First-principles data

solid Fe(C14H16) (C14H16 has SMILES CC(CCc1ccc[cH-]1)c1ccc[cH-]1), molecular crystal, space group P21/c, Z = 4 in the primitive cell by r2SCAN-D4//rev-vdW-DF2 (remark: the same calculation in rev-vdW-DF2 missed its lab check on differences between like compounds; melting and decomposition are ignored; this method overstates metal-organics' vapor pressures, on average over tenfold) => base-10 logarithm of the vapor pressure in Pa at 25 °C 0.8, base-10 logarithm of the vapor pressure in Pa at 75 °C 3.0, base-10 logarithm of the vapor pressure in Pa at 125 °C 4.6, sublimation temperature at 1 Torr vapor pressure 326 K